Computed values

With DFT-PBEsol, we obtain for rhombohedral BTO (remark: doubtful) a hole mass (harmonic mean over directions) of 1.616 m_e.